Q: What does r2SCAN molecular dynamics give for the recoil ejection of B from the surface of free monolayer of h-BN (kick 50° from the outward normal at a random open azimuth to the outermost B, which has 3 B-N bonds to the surface, 4.06 nm² cell at 0 K, single trajectory after a 20.46 eV recoil)?
A: The normal kinetic energy of the B atom at 82.53 fs is 0.08 eV.